According to r²SCAN, cesium iron cobalt arsenide (CsFeCoAs2) [P4/nmm] has a ρ_calc of 5.84 g/cc, a formation energy with respect to competing phases of 47 meV per atom, a cohesive energy Ec of 3.53 eV per atom and a N(EF) of 0.31 per eV per atom.
In experiments on Rb2MnF6 (P63mc), the density is 3.98 g/cm³ (hexagonal, K2MnF6 type, X-ray density). At the r2SCAN+U+rVV10 level, Rb2MnF6 [P63mc] shows a ρ_calc of 4.04 g/cc.